Computed values

DFT-LDA predicts that Al<sub>2</sub>AgMn (110) (No. 123) (thickness t = 3.9 Å) has a work function Φ of 4.3 eV.
GFN1-xTB (tight binding) gives a neutral tin antisite on the silicon site (next to 1 Ge, 2 Si and 1 Sn) in ordered Si<sub>0.5</sub>Ge<sub>0.4</sub>Sn<sub>0.1</sub> (No. 5) (supercell of 40 atoms) a theoretical largest spacing between adjacent energy levels near the Fermi level of 0.213 eV and a theoretical ε(lowest unoccupied) − ε(highest occupied) of 0.213 eV.
DFT (PBEsol) gives a (100) film of Mg4PdAl (about 10 Å thick, with In for the outermost Mg) a work function Φ of 4.1 eV.
r2SCAN meta-GGA predicts that CrWB<sub>2</sub> (No. 109) has a formation energy per atom of -0.4 eV/atom.